RPBE predicts that OH adsorbed on a bare IrO2(110) slab (molecularly adsorbed at 0.83 per nm²) (remark: the thin slab distorts) has a closest bonding distance of adsorbate O to surface Ir of 1.95 Å.
rev-vdW-DF2 predicts that Ir(100) with adsorbed cyclo-C(O)CCHCHCCCH2CH2 has a shortest interfacial O–Ir bond, adsorbate O to surface Ir of 2.17 Å, a shortest interfacial C–Ir bond, adsorbate C to surface Ir of 1.96 Å, a d_O–C of the adsorbed species of 1.39 Å and a largest C-C bond length inside the adsorbate of 1.55 Å.